formula	symmetry	case	functional	remark	result
La2CuIn7	#99	Pd on the Cu site, 1 out of 4	HSE06	-	N(E) within ~0.4 eV of E_F 0.309 states/eV per atom
YMn2B2	I4/mmm	-	LDA	-	N(E) within ~0.4 eV of E_F 0.686 states/eV per atom; spin polarization near the Fermi level 4.72 %; max. atomic spin moment m_s 1.874 μB
MoNi2Si3	#160	Re on the Mo site, 1 out of 4	r2SCAN	-	N(E) within ~0.4 eV of E_F 0.467 states/eV per atom
Ag6SiGeTe8	#6	-	r2SCAN	-	N(E) within ~0.4 eV of E_F 0.507 states/eV per atom; ΔH_mix relative to Ag3SiTe4 (Pmn21) and Ag3GeTe4 (Pmn21) 0.246 meV/atom
Hf4Zr8Nb4CN15	#8	-	HISS	-	N(E) within ~0.4 eV of E_F 0.297 states/eV per atom
Ca6Pt2Au	P-31m	-	r2SCAN	-	N(E) within ~0.4 eV of E_F 0.495 states/eV per atom
Mn2Au4Pd3	#12	-	TASK	not the ground state	N(E) within ~0.4 eV of E_F 0.326 states/eV per atom; spin polarization near the Fermi level -12.80 %; max. atomic spin moment m_s 4.385 μB
CrRh2Ni5	#55	neutral vacant Ni site (site 3 of 3), 32 atoms per supercell	BEEF-vdW	-	N(E) within ~0.4 eV of E_F 1.466 states/eV per atom; spin polarization near the Fermi level -31.94 %; max. atomic spin moment m_s 1.758 μB
Zr4V2C3N3	#156	-	LDA	-	N(E) within ~0.4 eV of E_F 0.519 states/eV per atom; max. atomic spin moment m_s 0.000 μB
A15 Cr3Ge	-	-	HSE06	-	N(E) within ~0.4 eV of E_F 0.535 states/eV per atom
IrCoCu2Al6	#156	-	r2SCAN+rVV10	-	N(E) within ~0.4 eV of E_F 0.261 states/eV per atom
Sc5Ge3	#193	Lu on the Sc site (8-fold site), 1 out of 20	SOGGA11	-	N(E) within ~0.4 eV of E_F 0.670 states/eV per atom
Sr2CuGa	R3m	Zr substituting for Sr (site 1 of 2), 1 in 14	r2SCAN	-	N(E) within ~0.4 eV of E_F 0.757 states/eV per atom
TiAu	P4/mmm	Hf substituting for Ti, 1 in 16	PBEsol	-	N(E) within ~0.4 eV of E_F 1.183 states/eV per atom
RhAuCuZn	#216	neutral vacant Rh site, 32 atoms per supercell	r2SCAN	-	N(E) within ~0.4 eV of E_F 0.317 states/eV per atom
HfSi2 (hafnium disilicide)	#15	Nb on the Si site (next to 4 Hf and 4 Si), 1 out of 20	GAM	doubtful: it relaxed to a cell whose proportions differ from the given one's by over 8%	N(E) within ~0.4 eV of E_F 0.333 states/eV per atom
ZrAuCu	#187	-	SOGGA11	-	N(E) within ~0.4 eV of E_F 0.627 states/eV per atom
In3BiTe4	#139	neutral vacant In site (site 2 of 2), 32 atoms per supercell	HSE06	-	N(E) within ~0.4 eV of E_F 0.361 states/eV per atom
Sc4ZrNi2Bi	#69	Pb on the Bi site, 1 out of 4	optPBE-vdW	-	N(E) within ~0.4 eV of E_F 1.135 states/eV per atom
RuRhAl12	Amm2	neutral Rh-on-Ru antisite, 56-atom cell	HSE06	-	N(E) within ~0.4 eV of E_F 0.266 states/eV per atom
WC-type NbN	P-6m2	Pt substituting for Nb, 1 in 18	PBEsol	-	N(E) within ~0.4 eV of E_F 0.161 states/eV per atom
MgCu4Sn-type MgLaNi4	-	neutral vacant Mg site, 24 atoms per supercell	AM05	-	N(E) within ~0.4 eV of E_F 0.918 states/eV per atom
Ti2Ir3Pt3	#47	neutral vacant Ti site, 32 atoms per supercell	r2SCAN+SOC	-	N(E) within ~0.4 eV of E_F 0.535 states/eV per atom
Ti4VO8	#12	neutral vacant O site (next to 2 Ti and 1 V), 26 atoms per supercell	PBEsol	-	N(E) within ~0.4 eV of E_F 0.459 states/eV per atom; spin polarization near the Fermi level 10.90 %; net spin magnetic moment per cell 3.552 μB; max. atomic spin moment m_s 1.204 μB